Formula  Symmetry  Case  Theory  Remark  Result  experimental value
Co1 Li2 Mn3 O8  R3m  -  vdW-DF-cx  -  highest spin moment of any atom 2.617 μ_B  -
B1 P1  P6_3/mmc  uniaxial strain ε = +0.5% along [1-100]  rev-vdW-DF2  -  mean strain normal to the load axis -0.072 %  -
Ga2 In1 N3  Cm  -  PBE0@PBE  -  calculated lowest direct bandgap 2.202 eV  -
TiMo3S8  P-6m2  -  GFN1-xTB (tight binding)  doubtful: it relaxed to a cell whose proportions differ from the given one's by over 8%  cell volume per atom 18 Å³/atom  -
Ba1 Ca1 O6 Sn2  P4/mmm  -  GGA-PBEsol  -  formation energy per atom -2.2 eV atom⁻¹  -
C5 Hf2 Ta3  R-3m  uniaxial strain ε = +1% along [1-100]  PET-OMat-S (machine-learned potential)  -  ΔE vs. the undeformed cell 1.537 meV per atom; uniaxial stress (tension positive) 4.217 GPa  -
C1 Cr3 N4 Ta2  P3m1  -  GGA-PBEsol  -  total magnetic moment per atom 0.0 Bohr magnetons per atom  -
Ge3 Si1  Pmn2_1  -  GGA-PBEsol  -  longest Ge bond length in the first coordination shell 2.470 Å  -
NaLuS2  R-3m  -  GGA-PBE  -  effective mass of electrons 0.53 m_0  -
GaIn3O6  R3  -  SevenNet-0 (machine-learned potential)  -  formation energy per atom -1.6 eV atom⁻¹  -
Nb1 O4 Ti1  P2_1  -  SevenNet-0 (machine-learned potential)  -  lowest zone-centre optic mode frequency (negative when imaginary) 107.0 cm-1  -
Li2 Nb1 O6 Ta1  Pmm2  -  WC  doubtful  effective mass of electrons 0.48 m_0  -
Ge1 O4 Sn1  Cmmm  -  GGA-PBEsol  -  longest Ge bond length in the first coordination shell 1.944 Å  -
K1 Nb1 Se3  R3m  -  rSCAN  -  effective mass of electrons 0.45 m_0  -
rutile TiO2  P4_2/mnm  shear strain of +1.8% between the [110] and [001] directions  GGA-PBEsol  doubtful  effective mass of electrons 0.84 m_0  unstrained TiO2 (anatase, I41/amd): electron mass 1 m_e (single crystal)
Ba2 O6 Sn1 Ti1  P4/mmm  (100) plane strained biaxially by -1%  rigid-ion Morse (force field)  -  cell volume per atom 13 Å³/atom  -
Ni6 Si2 Y3  Im-3m  uniaxial strain ε = +1.2% along [111]  GGA-PBEsol  -  calculated E_gap 0.0 eV  -
Al6 Au5 Pd1  C2/m  fixed PdNi5Al6 cell  GGA-PBEsol  -  nearest-neighbor distance averaged over all atoms 2.484 Å; average distance from the Au site to its 8 nearest neighbors 2.511 Å  -
Mg2 O6 Si1 Sn1  Cm  -  AM05  -  lowest zone-centre optic mode frequency (negative when imaginary) 66.04 cm-1  -
Sr2TiN2Br2  I4/mmm  at 20 GPa  PBE+rVV10L  -  calculated E_gap 0.2 eV  -
Co8 Nb2 Ti1 W1  P3m1  -  GGA-PBEsol  -  cell volume per atom 12 Å³/atom  -
tetragonal WSi2  I4/mmm  ε = -2.25% along [100], all other strain components zero  PET-OMAD-S (machine-learned potential)  -  ΔE vs. the undeformed cell 8.556 meV per atom; uniaxial stress (tension positive) -9.282 GPa  -
LuYTa2O8  P2  -  SevenNet-l3i5 (machine-learned potential)  -  cell volume per atom 13 Å³/atom  -
KCrSe2  R3m  on the lattice of KTiSe2  GGA-PBEsol  -  highest spin moment of any atom 2.974 μ_B  -
CuSbSe2O8  Pm  -  MACE-MPA-0 (machine-learned potential)  -  bulk elastic modulus 28 GPa  -
Cd5 Hg2 Se1 Te6  Imm2  -  r²SCAN  -  cell volume per atom 34 Å³/atom  -
Ag  R-3m  +3% uniaxial strain along [1-100]  SCC-DFTB (tight binding)  -  N(E) within ~0.2 eV of EF 0.347 states/eV per atom; ⟨vF⟩ 11.12 10⁵ m/s; ΔE vs. the undeformed cell 2.869 meV per atom; uniaxial stress (tension positive) 1.281 GPa  -
As1 In4 P3  I-42m  -  PET-OMAD-S (machine-learned potential)  without LO-TO splitting  top zone-centre optical mode 327 cm-1  -
3C-SiC  F-43m  -  MEAM (force field)  -  energy per atom referenced to form 1 in space group P63mc -4.27 meV per atom  -
WMoCuAl5  P4/mmm  -3% biaxial strain in the (110) plane  EAM (force field)  -  ΔE vs. the undeformed cell 18.13 meV per atom; average of the two in-plane principal stresses (tension taken as positive) -6.194 GPa  -
SnO2  P6222  -  HSE06@PBE  -  calculated E_gap 3.7 eV  SnO2 (tetragonal): band gap 3.6 eV (bulk value)
C2 Cs1 Lu1 O6  C2/c  at a pressure of 10 GPa  HSE06@PBE  -  calculated E_gap 6.7 eV  -